Calculated properties

Within HSE06, W2IrCo [P4/mmm] is found to have an elastic stiffness coefficient c13 of 210.0 GPa, an elastic stiffness coefficient c33 of 582.5 GPa, an elastic stiffness coefficient c44 of 213.5 GPa, a VRH Poisson's ratio of 0.268, a speed of sound (longitudinal, polycrystalline) of 5.626 km s⁻¹ and a polycrystalline transverse sound velocity of 3.168 km s⁻¹.
cubic AgSn2 [Fm-3m] (constrained to the CuSn2 lattice) was studied in LDA, where its wavenumber of the lowest-lying optical phonon at the Brillouin zone centre (negative if imaginary) equals 137.5 cm^-1.
tetragonal B2AsN [P-4m2] (+1% (001) biaxial strain) was studied in HSE06, where its wavenumber of the lowest-lying optical phonon at the Brillouin zone centre (negative if imaginary) equals 331.3 cm^-1.
Within MACE-MPA-0 (machine-learned potential), HfTi2SiO8 [Cmm2] (at 6 GPa) is found to have an average volume per atom of 10.1 Å3/atom.